Compound  Space group  Functional  Result
HfTaCN  #123  r2SCAN  resistivity–mean free path product in the basal plane 7.530 10⁻¹⁶ Ω m²; c-axis resistivity–mean free path product 7.102 10⁻¹⁶ Ω m²
AlNbCN  #156  MACE-MPA-0 (machine-learned potential)  ΔHf -0.48 eV/atom